Calculations on Mo<sub>2</sub>SbS<sub>2</sub> (#11) with r2SCAN meta-GGA yield a shear modulus of 53 GPa and a Young's modulus of 133 GPa.